DFT results

Diffusion of the Cr_Ni-V_Ni complex in orthorhombic nickel monosilicide was studied in r2SCAN meta-GGA, where its Em along [0 1 0] equals 2.40 eV, its max. ETS over solute jumps equals 1.79 eV and its upper-bound migration barrier for 3D percolation equals 2.51 eV.